| Compound | Symmetry | Case | Method | ²⁷Al CQ [MHz] | Electric field gradient asymmetry parameter | Local spin population from Voronoi analysis [electrons] | Integrated p spin density inside the atomic PAW sphere [electrons] |
|---|---|---|---|---|---|---|---|
| α-Al2O3 | R-3c, No. 167 | Fe dopant on an Al site, charge -2, spin 3/2, about C3 symmetry, nucleus: Al with 6 O at 1.80 to 2.09 Å, 2.76 Å from the atom with the most spin, mean of 3 alike | HSE | -3.22 | 0.82 | -0.001 | -0.001 |